DFT results

Compound; Space group; Case; Theory; Remark; Density of states within about 0.4 eV of the Fermi energy [states/eV per atom]
Ag7Al; Fm-3m, #225; silicon substitutional on aluminum (Si_Al), sublattice concentration 1/4; AM05; -; 0.249
Pd3AgCu2; P4/mmm, #123; neutral palladium vacancy (V_Pd) (8-fold site), supercell of 24 atoms; r2SCAN+D3(BJ); doubtful; 0.817
NiAl3 (nickel trialuminide); Pmmm, #47; neutral nickel on the aluminum site (Ni_Al) (next to 10 Al and 2 Ni), supercell of 32 atoms; r2SCAN meta-GGA; -; 0.364
W2Ag2CuAl3; P4mm; neutral Cu-on-Ag antisite, 32-atom cell; HSE06 hybrid DFT; -; 0.413